First-principles data

Gd2AsO2 (I4/mmm) by PBEsol => net magnetization 2.79 μ_B/atom
Nb2WMoO8 (No. 12), biaxial ε_∥ = +1.6%, (100) plane by PBE => net magnetization 0.08 μ_B/atom
NaKNiF4 (I4mm), -2.4% biaxial strain in the (001) plane by PBEsol => net magnetization 0.29 μ_B/atom
Pb2Ir2O5 (No. 123) by PBE => net magnetization 0.10 μ_B/atom
SrNiF4 (No. 36) by r²SCAN => net magnetization 0.00 μ_B/atom
MnHg2Te3 (No. 8), [010], [001] shear strain component = +4.5% by LDA => net magnetization 0.00 μ_B/atom
Sr2RuNbO6 (No. 124) by PBE => net magnetization 0.06 μ_B/atom
CdFeOS (No. 160), under uniaxial strain of -1% in the [0001] direction by optB88-vdW => net magnetization 0.94 μ_B/atom